{"formula": "In₄GaAsP₄", "sg": "#44", "xc": "r2SCAN", "formation enthalpy [eV/atom]": -0.4}
{"formula": "Zr3TiPd2", "sg": "Amm2", "xc": "EAM (force field)", "remark": "doubtful: it relaxed to a cell whose proportions differ from the given one's by over 8%", "average volume per atom [A^3/atom]": 20}
{"formula": "HfCl₂IBr", "sg": "#7", "xc": "r²SCAN+D3(BJ)", "average volume per atom [A^3/atom]": 33}
{"formula": "In₅GaAsPSb₄", "sg": "#8", "case": "+0.5% uniaxial strain parallel to [100]", "xc": "LDA", "average volume per atom [A^3/atom]": 30}
{"formula": "NaMnCl3", "sg": "R-3", "case": "+3% biaxial strain in the (11-20) plane", "xc": "r²SCAN+rVV10", "computed band gap Eg [eV]": 3.5}
{"formula": "AlZrIn6", "sg": "P4/mmm", "xc": "PBEsol", "near-Fermi-level density of states (DOS, window half-width ≈ 0.2 eV) [states/eV per atom]": 0.379}
{"formula": "HgZn₄SSe₄", "sg": "#160", "case": "(101̄0) biaxial strain, ε = -1%", "xc": "HSE06", "average volume per atom [A^3/atom]": 23}
{"formula": "Ge₂Si", "sg": "#156", "xc": "QSGW", "computed band gap Eg [eV]": 1.0}
{"formula": "Ti₃TaO", "sg": "#221", "xc": "PBEsol", "near-Fermi-level density of states (DOS, window half-width ≈ 0.2 eV) [states/eV per atom]": 0.802, "isotropic shear modulus μ (Hill approximation) [GPa]": 70.21, "modulus of elasticity (Hill average) [GPa]": 186.8, "elastic constant C11 [GPa]": 239.0, "elastic constant C12 [GPa]": 155.6, "elastic constant C44 [GPa]": 99.53}
{"formula": "Hf2TaNi", "sg": "P4/mmm", "xc": "optPBE-vdW", "formation enthalpy [eV/atom]": -0.2}
{"formula": "ScGa2Al2N5", "sg": "R3m", "case": "-0.5% biaxial strain in the (0001) plane", "xc": "HSE06", "average volume per atom [A^3/atom]": 11}
{"formula": "ZrRhP", "sg": "#216", "xc": "HSE06", "computed Eg^dir [eV]": 2.369}
{"formula": "CuAg₂C₃N₃Se₂S", "sg": "#8", "xc": "r2SCAN", "mean electronic dielectric constant ε∞": 3.815, "zero-frequency electronic refractive index (directional average)": 1.953}
{"formula": "TaRuRhNi", "sg": "Pmmm", "xc": "PBEsol", "bulk modulus [GPa]": 280}
{"formula": "V₂MoAl", "sg": "#131", "xc": "LDA", "computed band gap Eg [eV]": 0.0}
{"formula": "LaCu₂Ga₃", "sg": "#191", "case": "(101̄0) biaxial strain, ε = -0.8%", "xc": "PET-OMat-S (machine-learned potential)", "strain energy [meV atom⁻¹]": 1.327, "average in-plane normal stress (+ tensile, − compressive) [GPa]": -1.473}
{"formula": "Li₂ZnSiSe₂S₂", "sg": "#5", "xc": "r2SCAN", "computed band gap Eg [eV]": 3.5}
{"formula": "Mg₃P₂", "sg": "#164", "xc": "revM06", "computed Eg^dir [eV]": 3.902, "expt.": "Mg3P2 (Ia-3): band gap 1.6 eV (approximate value)"}
{"formula": "Au2HgSnSeTe3", "sg": "Cm", "xc": "PET-OMAD-S (machine-learned potential)", "average volume per atom [A^3/atom]": 31}
{"formula": "FePd₃Al₄", "sg": "#123", "xc": "SevenNet-0 (machine-learned potential)", "isotropic shear modulus μ (Hill approximation) [GPa]": 35.39, "modulus of elasticity (Hill average) [GPa]": 98.31, "elastic constant C11 [GPa]": 174.2, "elastic constant C12 [GPa]": 129.4, "elastic constant C13 [GPa]": 136.3, "elastic constant C33 [GPa]": 176.4}
{"formula": "NaLaSeS", "sg": "C2/m", "xc": "PBEsol", "longitudinal sound velocity vl (polycrystalline) [km s⁻¹]": 3.979, "S-wave velocity of the polycrystalline material [km s⁻¹]": 2.287, "θD^el [K]": 254.7}
{"formula": "Zr₆InGa₂N₃", "sg": "#12", "xc": "r2SCAN", "average volume per atom [A^3/atom]": 17}
{"formula": "Ca₁₀MgCd", "sg": "#139", "xc": "PBEsol", "average volume per atom [A^3/atom]": 37}
{"formula": "Zr2TaN3", "sg": "Immm", "xc": "PBEsol", "near-Fermi-level density of states (DOS, window half-width ≈ 0.2 eV) [states/eV per atom]": 0.354, "isotropic shear modulus μ (Hill approximation) [GPa]": 161.3, "modulus of elasticity (Hill average) [GPa]": 409.8, "Poisson's ratio (Hill)": 0.270, "longitudinal sound velocity vl (polycrystalline) [km s⁻¹]": 7.177, "S-wave velocity of the polycrystalline material [km s⁻¹]": 4.029}